formula & symmetry & case & lab value & theory & remark & result \\
\hline
rhombohedral Cd2 Mg1 O4 Zn1 & R3m, No. 160 & +3.6% shear, axes [0001] and [11$\bar{2}$0] & - & MACE-MPA-0 (machine-learned potential) & - & strain-induced change in total energy 0.964 meV per atom; τ 0.590 GPa \\
1T-SnSe$_2$ & P$\bar{3}$m1, No. 164 & uniaxial strain ∥ [0001]: -1% & - & rev-vdW-DF2 & - & strain-induced change in total energy 0.236 meV per atom; uniaxial stress (tension positive) -0.245 GPa \\
trigonal Pb2 Se2 Te1 Zn1 & P$\bar{3}$m1, No. 164 & - & - & PBEsol & without LO-TO splitting & highest-frequency Γ mode without LO–TO splitting 151 cm-1 \\
orthorhombic Sn2 Ta1 V1 & Imm2, No. 44 & - & - & PET-MAD-S 1.6 (machine-learned potential) & - & volume 21.5 A^3/atom \\
trigonal As1 B6 P2 Sb3 & P3m1, No. 156 & - & - & r2SCAN & - & frequency of the lowest Γ-point optical mode (negative values denote imaginary frequencies) 65.65 cm-1 \\
InGaP2 & R3m & on the lattice of InGaAs2 & unstrained Ga0.5In0.5P (alloy, F-43m): band gap = 1.92 eV (298 K, totally disordered alloy, near 1:1 Ga:In) & PBEsol & - & calculated minimum vertical band gap 0.148 eV \\
orthorhombic B2 Co1 Ni1 & Amm2, No. 38 & P = 4 GPa & - & optB88-vdW & - & N(E) within ~0.2 eV of E$_F$ 0.517 states/eV per atom; average v$_F$ 3.282 10⁵ m/s \\
LuNi2Si2 & I4/mmm & -2% uniaxial strain along [100] & - & HSE03+SOC & - & volume 14.2 A^3/atom \\
PrMn2SiGe & Cmcm & - & - & PET-OMat-S (machine-learned potential) & - & volume 17.2 A^3/atom \\
MgTiRu2 & P4/mmm & on the lattice of MgVRu2 & - & PBEsol & - & N(E) within ~0.2 eV of E$_F$ 0.941 states/eV per atom; average v$_F$ 3.881 10⁵ m/s; polarization-averaged intraband plasma energy 6.322 eV; Drude ħω_p (ab-plane component) 6.449 eV; c-axis Drude plasma frequency 6.062 eV; mean ρ$_0$ × λ over crystal directions 6.751 10⁻¹⁶ Ω m² \\
tetragonal Be1 Cd1 Se4 Zn2 & P$\bar{4}$2m, No. 111 & - & - & r²SCAN+D4 & - & harmonic average of the effective mass of holes over crystal directions 0.328 m₀; max. Γ phonon freq. (computed cell) 439.8 cm-1; mixing enthalpy with respect to P$\bar{4}$3m BeZn$_3$Se$_4$ and P$\bar{4}$3m BeCd$_3$Se$_4$ 15.92 meV per atom \\
rhombohedral Cd1 P4 S1 Tl4 & R3m, No. 160 & - & - & PBE0 & - & volume 26.9 A^3/atom \\
tetragonal Ag1 Ba1 Mg1 & I4/mmm, No. 139 & - & - & HSEsol & - & calculated band gap E$_g$ 0.00 eV \\
tetragonal Ru1 V2 & I4/mmm, No. 139 & - & - & rMS-RPBEl & - & ΔE$_f$ -0.37 eV per atom \\
cubic Ca3 In1 O1 & Pm$\bar{3}$m, No. 221 & P = 6 GPa & - & HSE06 & - & calculated band gap E$_g$ 0.00 eV \\
orthorhombic Au1 La1 Se2 & Pnnm, No. 58 & ε$_{biax}$ = -4.5% in the (010) plane, all other strains zero & - & PBEsol & without LO-TO splitting & highest-frequency Γ mode without LO–TO splitting 226 cm-1 \\
trigonal Cu1 Sc1 Se2 & P$\bar{3}$m1, No. 164 & - & - & rSCAN & - & calculated minimum vertical band gap 0.844 eV \\
Si5C & I-4m2 & +2.25% biaxial strain in the (001) plane, other dimensions held & - & HSE06 & doubtful & calculated band gap E$_g$ 0.28 eV \\
MgTe & R-3m & -1% uniaxial strain along [11-20] & - & rVV10 & - & strain-induced change in total energy 0.357 meV per atom; uniaxial stress (tension positive) -0.344 GPa \\
SiS2F5 & C2/m & - & - & HSE06+D3(BJ) & - & ΔE$_f$ -2.14 eV per atom \\
tetragonal Co1 La1 Sb2 & P4/nmm, No. 129 & - & - & HSE06 & - & N(E) within ~0.2 eV of E$_F$ 0.294 states/eV per atom; spin polarization ratio near the Fermi energy -9.13 %; largest atomic spin magnetic moment 2.013 Bohr magnetons \\
tetragonal Ag1 Zn1 Zr1 & P4/nmm, No. 129 & - & - & SCAN+rVV10 & - & N(E) within ~0.2 eV of E$_F$ 0.599 states/eV per atom \\
tetragonal Ge1 Si3 W2 & P4/nmm, No. 129 & - & - & AM05 & - & N(E) within ~0.4 eV of E$_F$ 0.160 states/eV per atom \\
tetragonal Ni1 Rh5 & P4/mmm, No. 123 & uniaxial ε_[001] = +2%, ε$_⊥$ = 0 & - & PBEsol & - & frequency of the lowest Γ-point optical mode (negative values denote imaginary frequencies) 93.84 cm-1 \\